Crystal, Space group, Functional, Remark, Total magnetic moment per atom [μ_B/atom]
cobalt indium iron oxide Co₂InFeO₅, P6₃/mmc, r2SCAN, -, 0.0
KRbCo2O3, R-3m, vdW-DF-C09, not the ground state, 0.4